First-principles data

At the ωB97X-D3(BJ) level, the gas-phase protolysis MnCp2 + CH3SH → Mn(CH3S)Cp + CpH shows a H–S interatomic distance for the bond undergoing reaction in the second reactant of 1.34 angstrom and a Mayer's bond order for the reacting hydrogen-sulfur bond in the second-listed reactant of 0.98.